| compound | space group | case | theory | remark | result |
|---|---|---|---|---|---|
| rocksalt strontium oxide | Fm-3m | Ta-on-Sr substitution, 1 out of 16 | AM05 | doubtful | total spin moment ms of the cell 0.383 Bohr magnetons; maximum local spin moment 0.129 Bohr magnetons |
| rhombohedral SrNi4O8 | R-3m | Co-on-Ni substitution (site 1 of 2), 25% Co substitution | HSE06 hybrid DFT | - | total spin moment ms of the cell 1 Bohr magnetons; maximum local spin moment 0.569 Bohr magnetons |
| orthorhombic ordered In0.5Al0.5N | Pmn21 | neutral N vacancy defect (site 2 of 4), 32-atom simulation cell | SOGGA11 | doubtful | total spin moment ms of the cell 0.002 Bohr magnetons; maximum local spin moment 0.000 Bohr magnetons |
| tetragonal Mo4GaSe8 | I-4m2 | S-on-Se substitution (3-fold site), 1 out of 16 | HSE12s | - | total spin moment ms of the cell 2 Bohr magnetons; maximum local spin moment 0.273 Bohr magnetons |
| monoclinic Y2O3 | C2/m | Ta substituting for Y (site 2 of 3), 1 in 18 | r2SCAN meta-GGA | - | total spin moment ms of the cell 2 Bohr magnetons; maximum local spin moment 0.783 Bohr magnetons |
| spinel manganese dioxide | - | Fe-on-Mn substitution, 1 out of 8 | r2SCAN meta-GGA | not the ground state | total spin moment ms of the cell 23 Bohr magnetons; maximum local spin moment 2.703 Bohr magnetons |
| MgCo6GaC2 | Fm-3m | neutral Co-on-Mg antisite, 40-atom cell | r2SCAN meta-GGA | doubtful | total spin moment ms of the cell 27.37 Bohr magnetons |
| tetragonal CaRuO4 | I41 | neutral Cu interstitial defect, 24-atom simulation cell | r2SCAN meta-GGA | - | total spin moment ms of the cell 1 Bohr magnetons; maximum local spin moment 0.890 Bohr magnetons |